First-principles data

| Compound | System | Functional | Remark | Result |
|---|---|---|---|---|
| amorphous ternary oxide containing indium and zinc in a mole ratio of 2 to 1 | In atom (bonded to 5 O and 1 H; to 6 O without the defect; 2.16 Å from the defect) at an O vacancy holding two H (charge 0; as two H on metals; the missing O was bonded to 4 In; nearest metals In at 2.1 Å, In at 2.3 Å, In at 2.4 Å, In at 2.8 Å and Zn at 3.7 Å) | HSE06 on r2SCAN geometries | such values missed their lab check, which had only other elements; a learned potential made the glass; the sign means little, as η is near 1 | C_Q (e²qQ/h) of ¹¹⁵In -289 MHz |
| amorphous In-Ga oxide (In:Ga = 2:1) | In atom (bonded to 6 O; to 5 O without the defect; 2.61 Å from the defect) at an O vacancy holding two H (charge +2; as one H on metal and a hydroxyl; the missing O was bonded to 2 In and 2 Ga; nearest metals Ga at 1.8 Å, Ga at 1.9 Å, In at 2.7 Å, In at 3.2 Å and Ga at 3.5 Å) | LAK on r2SCAN geometries | such values missed their lab check, which had only other elements; a learned potential made the glass; includes a lasting rearrangement of the glass | C_Q (e²qQ/h) of ¹¹⁵In 185 MHz |
| amorphous ternary oxide containing indium and zinc in a mole ratio of 5 to 1 | In atom (bonded to 5 O; 3.43 Å from the defect) at an O vacancy holding one H (charge -1; as H on metal; the missing O was bonded to 3 In; nearest metals In at 1.8 Å, In at 2.1 Å, In at 2.4 Å, In at 3.4 Å and In at 3.6 Å) | r²SCAN | such values missed their lab check, which had only other elements; a learned potential made the glass; it may ionize in a larger cell; metals trap two of the electrons, and in HSE06 such forms are almost never as stable as charge +1 | C_Q (e²qQ/h) of ¹¹⁵In 230 MHz; EFG asymmetry parameter η 0.35 |